Computed values

According to DFT-r2SCAN, Ca5Ti2N6 [P-1] has a VB1–VB2 splitting of 0.04 eV.
At the r2SCAN+U+rVV10 level, KMnFeCl6 [P312] shows a NN Fe–Cl separation of 2.40 Å, a NN Mn–Cl separation of 2.52 Å and a NN K–Cl separation of 3.08 Å.